Computed values

When Pb3Cd5S2Se2Te4 [Fmmm, orthorhombic] is calculated with DFT-PBEsol (remark: doubtful: the cell and its end members may not have kept one structure), the energy relative to the composition-weighted average of Pb4SSeTe2 and Cd4SSeTe2 in their Pmmm forms is 37.19 meV atom⁻¹.